{"formula": "Sr₇Zr(BO₃)₆(101̄1) slab", "sg": "R3̄", "case": "top layer BO, then O, from the bulk band edges", "xc": "r2SCAN", "ionization energy [eV]": 6.50}
{"formula": "NbIr3", "sg": "Pm-3m", "case": "(111) surface, ending in NbIr3 over NbIr3", "xc": "r2SCAN", "mean of the two principal surface stresses (tension positive) [N/m]": 3.2}